Calculated properties

| compound | space group | case | functional | result |
|---|---|---|---|---|
| monoclinic RuRhTe4 | P2_1/c, #14 | neutral Ru monovacancy (V_Ru), supercell of 24 atoms | r2SCAN meta-GGA | near-Fermi-level density of states (DOS, window half-width ≈ 0.4 eV) 0.389 states/eV per atom |
| monoclinic Ba6PdN | C2/m, #12 | Pd-site Pb (Pb_Pd), dopant: Pb, 25% | DFT (PBEsol) | near-Fermi-level density of states (DOS, window half-width ≈ 0.4 eV) 1.072 states/eV per atom |
| hexagonal TiSe | P-6m2, #187 | Se-site Te (Te_Se), substitution level 1/18 | optB88-vdW | near-Fermi-level density of states (DOS, window half-width ≈ 0.4 eV) 0.441 states/eV per atom |
| blue gold (AuIn2) | - | - | BEEF-vdW | near-Fermi-level density of states (DOS, window half-width ≈ 0.4 eV) 0.370 states/eV per atom |
| hexagonal Mn2Ge | P6_3/mmc, #194 | Mn-site Ga (Ga_Mn) (11-fold site), substitution level 1/24 | DFT (PBEsol) | near-Fermi-level density of states (DOS, window half-width ≈ 0.4 eV) 0.900 states/eV per atom; spin polarisation near the Fermi level -12.72 %; total magnetization of the cell 46.32 μB; max. atomic spin moment ms 2.226 μB |
| tetragonal La2BiO2 | I4/mmm, #139 | La-site Ti (Ti_La), substitution level 1/10 | r²SCAN-L | near-Fermi-level density of states (DOS, window half-width ≈ 0.4 eV) 0.266 states/eV per atom |
| orthorhombic Mo3Rh5 | Amm2, #38 | - | HSE06 hybrid DFT | near-Fermi-level density of states (DOS, window half-width ≈ 0.4 eV) 0.568 states/eV per atom |
| cubic TaAl7 | Fm-3m, #225 | Al-site Hg (Hg_Al) (next to 10 Al and 2 Ta), substitution level 1/56 | HSE06 hybrid DFT | near-Fermi-level density of states (DOS, window half-width ≈ 0.4 eV) 0.517 states/eV per atom |